Computed values

At the DFT (PBEsol) level, the (110) surface of HfOs (Pm-3m) (4.6 Å film) shows a surface energy of 2.59 J/m².
According to PET-OMAD-S (machine-learned potential), the (001) surface plane of NaCl-type InTe (12.3 Å slab) has a surface energy of 0.19 J/m².
According to DFT (PBE), the (110) surface of MoFeCuMg (P4mm) (7.5 Å film) (remark: doubtful: it includes the strain energy of another functional's geometry) has a surface energy of 1.43 J/m².
At the PET-OMAD-S (machine-learned potential) level, the (0001) surface plane of alpha-quartz GeO2 (#154) (7.7 Å slab) shows a surface energy of 0.87 J/m².
According to DFT (PBEsol), the (11-20) surface plane of ordered InP0.2As0.2Sb0.6 (#160) (4.5 Å slab) has a surface energy of 0.38 J/m².
At the DFT (PBE) level, the (100) surface plane of NbSiAs (#129) (6.9 Å slab) (remark: doubtful: it includes the strain energy of another functional's geometry) shows a surface energy of 1.84 J/m².
At the DFT-LDA level, the (110) surface plane of B2 AuMg (#221) (6.9 Å slab) shows a surface energy of 1.28 J/m².
According to PET-OMat-S+D3(BJ) (machine-learned potential), the (101) surface plane of β-HgCu2I4 (#121) (11.1 Å slab) has a surface energy of 0.26 J/m².
According to DFT (PBE), the (11-20) surface plane of ordered Mg0.25Zn0.75O (#166) (7.6 Å slab) has a surface energy of 1.56 J/m².
According to DFT (PBEsol), the (10-10) surface plane of Si2CGe (#186) (5.9 Å slab) has a surface energy of 0.85 J/m².
According to EAM (force field), the (010) surface plane of NiPdFe (#44) (7.0 Å slab) has a surface energy of 1.71 J/m².
According to EAM (force field), the (110) surface plane of Cu (7.6 Å slab) has a surface energy of 1.41 J/m². Measurements on Cu (Fm-3m) find a mean surface energy of 1.67 J/m² (near melting point).
According to PET-OMat-S (machine-learned potential), the (010) surface plane of Al2AgNi (#12) (8.5 Å slab) has a surface energy of 1.23 J/m².
At the PET-OMat-S (machine-learned potential) level, the (010) surface of Na6ZnSn2 (C2/m) (8.1 Å film) shows a surface energy of 0.34 J/m².
According to DFT (PBE), the (11-20) surface of TiSi3C4 (P3m1) (7.8 Å film) (remark: doubtful: it includes the strain energy of another functional's geometry) has a surface energy of 2.25 J/m².
At the DFT-LDA level, the (001) surface plane of β-AlGaO3 (5.5 Å slab) shows a surface energy of 2.11 J/m².
According to MACE-MPA-0 (machine-learned potential), the (110) surface of AgY (Pm-3m) (12.7 Å film) has a surface energy of 0.95 J/m².
According to MACE-MPA-0 (machine-learned potential), the (11-20) surface plane of ordered InP0.5Sb0.5 (#160) (6.6 Å slab) has a surface energy of 0.40 J/m².
According to r²SCAN+rVV10, the (010) surface of KNO3 phase IV (Pnma) (10.6 Å film) (remark: doubtful: it includes the strain energy of another functional's geometry) has a surface energy of 0.41 J/m².
At the DFT-LDA level, the (001) surface of rock-salt ScSb (Fm-3m) (11.5 Å film) shows a surface energy of 0.72 J/m².
According to DFT (PBE), the (100) surface plane of Mo3TiN2 (#44) (8.5 Å slab) has a surface energy of 2.08 J/m².
According to MACE-MPA-0 (machine-learned potential), the (111) surface of L12 AuCu3 (Pm-3m) (10.9 Å film) has a surface energy of 0.99 J/m².
According to revPBE+D3(BJ), the (100) surface plane of Ag3Mg (#139) (8.1 Å slab) (remark: doubtful: it includes the strain energy of another functional's geometry) has a surface energy of 1.77 J/m².
According to DFT (PBEsol), the (10-10) surface plane of AgCl (#186) (3.6 Å slab) has a surface energy of 0.12 J/m².
According to PET-MAD-S 1.6 (machine-learned potential), the (110) surface of YPtSb (F-43m) (9.2 Å film) has a surface energy of 1.19 J/m².
According to DFT (PBEsol), the (100) surface of LiBiSeTe (Pmn21) (6.7 Å film) has a surface energy of 0.39 J/m².
At the r2SCAN meta-GGA level, the (11-20) surface plane of ordered In0.5Al0.5As0.5P0.5 (#156) (8.2 Å slab) shows a surface energy of 0.68 J/m².
At the MACE-MPA-0 (machine-learned potential) level, the (10-10) surface plane of 6H-ZnS (4.3 Å slab) shows a surface energy of 0.72 J/m².
At the DFT (PBEsol) level, the (0001) surface of Ni9Al2Ge (P-3m1) (6.1 Å film) shows a surface energy of 2.26 J/m².
According to r2SCAN meta-GGA, the (111) surface plane of antifluorite Li2Se (#225) (10.3 Å slab) has a surface energy of 0.34 J/m².
At the PET-OMat-S (machine-learned potential) level, the (100) surface plane of ThCr2Si2-type Ir2CeSi2 (4.1 Å slab) shows a surface energy of 1.68 J/m².
At the vdW-DF level, the (0001) surface plane of β-Sn3N4 (8.7 Å slab) (remark: doubtful: it includes the strain energy of another functional's geometry) shows a surface energy of 1.41 J/m².